DFT results

formula	space group	system	method	result
SnSb₂Te₄	-	atomically thin sheet	PBE	a 4.359 Å; average distance from each atom to its closest neighbor 3.078 Å; height difference Δz between the highest and lowest atoms 11.13 Å; minimum first-shell distance around Sn 3.164 Å; longest center-to-vertex distance in the Sn coordination polyhedron 3.164 Å
Ti₂PbSrO₆	Pmm2	+1.6% biaxial strain in the (100) plane	PBEsol	strain energy 3.606 meV atom⁻¹; mean in-plane stress σ_∥ (positive = tensile) 3.082 GPa